Simulation summary

- Hf₂Au (I4/mmm), +4.5% biaxial strain parallel to (001): PET-OMat-S (machine-learned potential) energy relative to the unstrained cell 27.93 meV/atom, mean in-plane stress, positive in tension 4.779 GPa
- InBiPBr, 2D sheet, in-plane strain: +1%, biaxial: MACE-MPA-0 (machine-learned potential) energy relative to the unstrained cell 0.818 meV/atom, mean in-plane stress, positive in tension 0.358 N/m
- orthorhombic PtSi, -2.25% biaxial strain parallel to (010): r²SCAN (remark: doubtful) energy relative to the unstrained cell 12.52 meV/atom
- Ga₈As₇P (P3m1), under biaxial strain of -2.4% in the (0001) plane, other dimensions fixed: LDA energy relative to the unstrained cell 16.60 meV/atom, mean in-plane stress, positive in tension -5.224 GPa
- WCrO₄ (P4̄2₁m), +3% biaxial strain parallel to (110): PET-OMat-S (machine-learned potential) (remark: doubtful: it relaxed to a cell whose proportions differ from the given one's by over 8%) energy relative to the unstrained cell 29.97 meV/atom, mean in-plane stress, positive in tension 13.31 GPa
- MgTiCo₆C₂ (P4/mmm), +1% axial strain in the [100] direction: PBEsol energy relative to the unstrained cell 1.222 meV/atom, uniaxial stress, positive in tension 3.803 GPa
- Zr₂PtNiSi₄ (Pm), -1% biaxial strain parallel to (001): PET-OMat-S (machine-learned potential) energy relative to the unstrained cell 2.120 meV/atom, mean in-plane stress, positive in tension -2.253 GPa
- MgZnO2 (Pmn21), -1.6% uniaxial strain along [001]: PBE energy relative to the unstrained cell 1.104 meV/atom, uniaxial stress, positive in tension -1.783 GPa